First-principles data

1. ZrCuF₆(100) surface (space group No. 2), terminated by half a plane of Cu, with F beneath: r2SCAN meta-GGA surface energy per unit area 0.38 J/m²
2. YGa6 (space group P4/nbm), (100) surface, ending in half a plane of YGa2 over 2 Ga: r2SCAN meta-GGA surface energy per unit area 0.80 J/m²
3. Au₃Tm(010) surface (space group No. 59), terminated by half a plane of Au, with TmAu beneath: r2SCAN meta-GGA surface energy per unit area 1.14 J/m²
4. SnMnBiO₆(100) surface (space group No. 102), O-terminated, with 2 O, BiMnSn, 2 O, O, O, 2 O, BiMnSn and 2 O beneath: r2SCAN meta-GGA surface energy per unit area 0.96 J/m²